Simulation summary

| formula | symmetry | case | theory | result |
|---|---|---|---|---|
| (1 1 0)-oriented cubic VB surface | Fm-3m | 6.1 Å thick layer | PBE | mean distance to the nearest neighbour 2.087 Å; distance between the film's outermost nuclei 4.687 Å; shortest distance between two atoms 2.031 Å |
| monoclinic Hf3TiCN3 | Cm | - | PBEsol | density of states within about 0.4 eV of the Fermi level 0.300 states/eV per atom |
| (1 1 0)-oriented tetragonal CoRuAl2 surface | P4/mmm | 6.2 Å thick layer | PW91 | density of states within about 0.2 eV of the Fermi level 1.063 states/eV per atom |
| Sb2SeTe2 | Pm | sheet, 1 layer | PBE+D3(BJ) | mean distance to the nearest neighbour 2.930 Å; height between the outermost atoms 7.341 Å; lattice constant a 4.163 Å; lattice constant b 7.203 Å |